| Crystal | Symmetry | Functional | Modulus of rigidity (G) [GPa] | Elastic modulus [GPa] | Poisson's ratio | ρ_calc [g cm⁻³] | Bulk modulus B [GPa] | Elastic anisotropy (universal index) |
|---|---|---|---|---|---|---|---|---|
| Ag2SmSi2 | #139 | r2SCAN meta-GGA | 61.7 | 155 | 0.25 | 7.48 | 105 | 0.15 |
| Sc2Mg2Cu | I4/mmm | r2SCAN meta-GGA | 34.1 | 85.6 | 0.25 | 3.24 | 56.6 | 1.8 |